Simulation summary

## zinc-blende GaAs (F-43m), B on Ga's site next to a vacancy of As, charge 0, spin 1/2, about Cs symmetry, nucleus: As with 4 Ga at 2.45 to 2.46 Å, 5.87 Å from the atom with the most spin, mean of 2 alike
PBEsol on HSE06 geometries results
remark: this charge is never the stable one; the isotropic part lacks core polarization; in a test radical the isotropic part was over 25% off the all-electron value
⁷⁵As isotropic hyperfine coupling constant a_iso: 98.9 MHz
⁷⁵As anisotropic HFCC (A∥ − A_iso)/2: 5.57 MHz